Simulation summary

SrOs2O6 (space group P-31m) was studied in PBEsol, where its lowest zone-center optical phonon frequency (negative if imaginary) equals 103.9 cm^-1.
Co2AlSi2 (space group P-3m1) was studied in MACE-MPA-0 (machine-learned potential), where its lowest zone-center optical phonon frequency (negative if imaginary) equals 172.8 cm^-1.
Pt2TeSSe2 (space group C2/m) was studied in r2SCAN+D3(BJ) (remark: doubtful: the cell and its end members may not have kept one structure), where its mixing enthalpy with respect to P2/m PtSSe and P2/m PtTeSe equals 24.87 meV atom⁻¹.
Within HSE06, MoPt2Au (space group P4/mmm) is found to have a lowest zone-center optical phonon frequency (negative if imaginary) of 66.87 cm^-1.
Sn3SiGe4 (space group P-43m) was studied in PBEsol, where its mean density of states in a window of roughly ±0.4 eV centred on EF equals 0.071 states/eV per atom, its highest Gamma-point phonon wavenumber of the calculated cell equals 342.9 cm^-1 and its mixing enthalpy with respect to F-43m SiGe and F-43m SnGe equals 28.69 meV atom⁻¹.
Zn2SnSeS3 (space group Cm) was studied in SCAN+rVV10, where its enthalpy of formation equals -0.69 eV/atom.
SnGeHfO6 (space group P312) was studied in PBEsol, where its lowest zone-center optical phonon frequency (negative if imaginary) equals 73.45 cm^-1, its average high-frequency dielectric constant equals 4.909 and its zero-frequency electronic refractive index (directional average) equals 2.216.
Within PET-MAD-S 1.6 (machine-learned potential), ZrAuGa2 (space group P4/mmm) is found to have a bulk modulus B of 100 GPa.